Sn interstitial in hydrogenated amorphous silicon (a-Si:H, 10 at.% H), q = 0 e, averaged over the simulation cells
functional: r²SCAN+rVV10 on r²SCAN geometries
remark: not checked against measurements; a learned potential made the glass; a saddle is unconfirmed; a lower path may be missing; the glass settles at the lowest site, which raises the barrier
migration energy barrier to a distance of 10 Å, referenced to the lowest site: 2.74 eV

extra Ag atom in amorphous SiOₓ with x = 1.5, q = +1 e, averaged over the simulation cells
functional: r2SCAN meta-GGA
remark: not checked against measurements; the glass is a bond-switching model
migration energy barrier to a distance of 10 Å, referenced to the lowest site: 0.43 eV

single interstitial Mo atom in a-Y$_2$O$_3$, q = 0 e, averaged over the simulation cells
functional: r²SCAN+rVV10 on r²SCAN geometries
remark: not checked against measurements; a learned potential made the glass; charge or spin leaves the guest in some cells; a saddle is unconfirmed; may be too low, as a lower state was found; a lower path may be missing
migration energy barrier to a distance of 10 Å, referenced to the lowest site: 4.40 eV

an extra Ge atom in amorphous InGaZnO4, charge +4, mean over cells
functional: r2SCAN meta-GGA
remark: not checked against measurements; a learned potential made the glass; a lower path may be missing; charge or spin leaves the guest in some cells
migration energy barrier to a distance of 10 Å, referenced to the lowest site: 4.03 eV

antimony interstitial in amorphous SiBCN with 8% hydrogen, q = 0 e, averaged over the simulation cells
functional: DD-PBE0 on r²SCAN geometries
remark: not checked against measurements; the glass is a bond-switching model; charge or spin leaves the guest in some cells; the guest binds to a flaw of the glass in some cells; may be too low, as a lower state was found
migration energy barrier to a distance of 10 Å, referenced to the lowest site: 2.56 eV

an extra Co atom in amorphous Nb2O5, charge 0, mean over cells
functional: r²SCAN+rVV10 on r²SCAN geometries
remark: not checked against measurements; a learned potential made the glass; charge or spin leaves the guest in some cells; an electronic state is unsure
migration energy barrier to a distance of 10 Å, referenced to the lowest site: 1.02 eV

an extra Ni atom in amorphous GeSe, charge +1, mean over cells
functional: DD-PBE0 on r²SCAN geometries
remark: not checked against measurements; a learned potential made the glass; charge or spin leaves the guest in some cells
migration energy barrier to a distance of 10 Å, referenced to the lowest site: 1.25 eV

interstitial La solute atom in hydrogen-containing amorphous silicon nitride (SiN:H, 20% H), q = +1 e, averaged over the simulation cells
functional: PBEsol on r²SCAN geometries
remark: not checked against measurements; the glass is a bond-switching model; a lower path may be missing; the guest binds to a flaw of the glass in some cells
migration energy barrier to a distance of 10 Å, referenced to the lowest site: 4.31 eV

single interstitial Co atom in a-SnO$_2$, q = +2 e, averaged over the simulation cells
functional: DD-PBE0 on r²SCAN geometries
remark: not checked against measurements; a learned potential made the glass; a lower path may be missing
migration energy barrier to a distance of 10 Å, referenced to the lowest site: 2.84 eV

single interstitial Ir atom in a-GeSe, q = 0 e, averaged over the simulation cells
functional: PBEsol on r²SCAN geometries
remark: not checked against measurements; a learned potential made the glass; charge or spin leaves the guest in some cells; a saddle is unconfirmed; a lower path may be missing
migration energy barrier to a distance of 10 Å, referenced to the lowest site: 2.44 eV

single interstitial Mo atom in a-MgAl$_2$O$_4$, q = 0 e, averaged over the simulation cells
functional: PBEsol on r²SCAN geometries
remark: not checked against measurements; a learned potential made the glass; charge or spin leaves the guest in some cells; an electronic state is unsure; a lower path may be missing
migration energy barrier to a distance of 10 Å, referenced to the lowest site: 3.47 eV

single interstitial Mo atom in a-Ta$_3$N$_5$, q = +6 e, averaged over the simulation cells
functional: DD-PBE0 on r²SCAN geometries
remark: not checked against measurements; a learned potential made the glass; a lower path may be missing
migration energy barrier to a distance of 10 Å, referenced to the lowest site: 5.35 eV